Simulation summary

HSE06 predicts that Co-for-Pd substitution in suspended single-layer penta-PdSe2 (remark: a hybrid suits the metal reservoir poorly; a lower bound, as the guest's own compounds aren't counted; not checked against measurements) has a defect formation energy in the neutral charge state, Se-rich limit, hcp Co reference of -0.79 eV and a defect formation energy in the neutral charge state, Pd-rich limit, hcp Co reference of 0.51 eV.
HSE06 (partly with r2SCAN force constants) + T-matrix and Boltzmann transport predicts that Si on O's site in alpha-Al2O3 (R-3c) (charge +4, Si relaxed off the site, like an interstitial beside a vacancy, no free-carrier scattering, 1e20 defects/cm³, averaged over directions) (remark: the same calculation in r2SCAN missed its lab check on dopants that give free carriers; the defect's scattering is probably a little low) has a κ_L (300 K, defect IFC perturbation only) of 24.5 W/mK.
scalar-relativistic r2SCAN gives an isolated neutral Cr–Nb atom pair (lowest-energy state found, μ > 0 for Nb(δ+) polarity) a dipole moment at a separation of 1.2 Å of -0.19 D, a dipole moment at a separation of 1.3 Å of 0.08 D, a dipole moment at a separation of 1.4 Å of 0.28 D, a dipole moment at a separation of 1.5 Å of 0.43 D, a dipole moment at a separation of 1.6 Å of 0.69 D and a dipole moment at a separation of 1.8 Å of 0.15 D.
HSE06 ΔSCF gives an O atom (bonded to 4 La at 2.23 to 2.73 Å; 1.6 Å into the amorphous La2O3 from the interface) in a stack of La2O3 on SiO2 (both amorphous) (remark: atoms' shifts narrowly missed their lab check; one small model of the interface) a ΔBE(O 1s) vs. the amorphous La2O3 interior mean of 0.47 eV.
HSE06 ΔSCF gives an O atom (bonded to 2 Si at 1.61 to 1.62 Å with an angle of 161°; 2.6 Å from the defect's centre; 1.2 Å into the amorphous Si4O5N2 from the interface) at interstitial O (charge 0; 0.9 Å into the Si from the interface) in a stack of Si4O5N2-covered Si(001) (remark: atoms' shifts narrowly missed their lab check; one small model of the interface) an O 1s BE shift (reference: mean peak position inside the amorphous Si4O5N2, defect absent) of -0.44 eV.
B2GP-PLYP-D3(BJ)//ωB97X-D3(BJ) predicts that the gas-phase dissociation YCl2(NEtMe) → YCl2 + NEtMe (remark: not checked against measurements) has a BDE at 0 K of 3.79 eV.
r2SCAN+rVV10 gives the reaction NH3 → NH2* + H* (dissociative adsorption) on Ir(111) clean surface (surface supercell of 1.02 nm²) (remark: not checked against measurements) a precursor-state adsorption energy before reaction (negative = bound) of -1.40 eV and a reaction energy relative to the separated reactants of -1.01 eV.
HSE06 on r2SCAN+rVV10 geometries predicts that a free-standing (100) slab of tetragonal (P42/nmc) Hf0.5Zr0.5O2 with 8 cation layers (orientation referred to a 3.6 Å × 3.6 Å × 5.2 Å cell, cation planes alternately Hf and Zr, 3 surface O replaced 1:1 with NH per 37 Å² on each face) (remark: not checked against measurements; it may have no barrier to the lower form; only metastable) has a γ_surf (mean of both faces, relative to the crystal and free NH3 and H2O at 0 K) of 2.6 J/m^2 and a total energy referenced to the monoclinic (P21/c) bulk crystal and isolated NH3 and H2O at T = 0 K of 877.6 meV per cation.